Crystal, Symmetry, Case, Method, Remark, Result
orthorhombic divanadium pentoxide, "Pmmn, #59", "O-site P (2-fold site), 10% P", PBEsol+SOC, -, net spin magnetic moment per cell 1 μ_B; highest spin moment of any atom 0.387 μ_B; magnitude of the largest atomic orbital magnetic moment 0.001 μ_B
SrTa4O11, P6322, "Pb substituting for Ta (site 2 of 2), 1 in 8", DFT-r2SCAN, "doubtful: the moment doesn't fit the electron count, so bands are partly filled on this k-mesh", net spin magnetic moment per cell 0.875 μ_B; highest spin moment of any atom 0.079 μ_B
rhombohedral Cr2MnGeTe6, "R3, #146", "Cr-site Sn (site 1 of 2), 1 in 6", DFT-HSE06, -, net spin magnetic moment per cell 24.57 μ_B; highest spin moment of any atom 4.037 μ_B
orthorhombic ZrGeSiN4, "I212121, #24", "Ge-site Bi, 1 in 4", DFT-PBEsol, doubtful, net spin magnetic moment per cell 0.278 μ_B; highest spin moment of any atom 0.058 μ_B